* Co [P63/mmc], cleavage through a sheet of Ni on Co sites in the (0001) plane, 4.78 Ni per nm² or 1 per 4 primitive cells of the plane, neutral cell, cut between atomic planes 1.98 Å apart: r2SCAN+rVV10 on rescaled PBEsol geometries (remark: not checked against measurements) change in the rigid work of separation per Ni atom (from the pure crystal's) -0.01 eV, peak traction (in rigid separation, estimated at PBEsol's peak opening) 36.1 GPa, relative change in the peak traction (from the pure crystal's, estimated at PBEsol's peak opening) -2.0 %